Q: What does DFT-PBEsol give for the (001) face of cubic ReSTe (F$\bar{4}$3m) (thickness t = 10.0 Å)?
A: The surface energy is 0.65 J/m2.